Computed values

PET-MAD-S 1.6 (machine-learned potential) run on BaCaCdSb2 in #36 finished: V/N = 33.2 Å³ per atom
r²SCAN run on Zr2CS MAX phase, -3% isotropic strain within the (10-10) plane finished: e-ph coupling constant = 0.156, conduction-electron mean free path at 300 K = 21.33 nm